Task: estimate the HSE06 result for Ta5WRu6 (Immm).
Answer: ΔH$_f$ -0.50 eV atom⁻¹

Q: What does HSE06 give for YScO3 (R-3)?
A: The ΔH$_f$ is -3.69 eV atom⁻¹.